[r2SCAN meta-GGA] Y₂Ni₃IrAs₄ (P4̄m2): Drude plasma frequency = 3.27 eV, √⟨v_F²⟩ = 3.96 ×10⁵ m/s, ρλ = 20.5 ×10⁻¹⁶ Ω m², minimum plasma frequency = 2.86 eV, largest principal plasma frequency = 3.45 eV, ρ0λ along the best axis = 16.8 ×10⁻¹⁶ Ω m²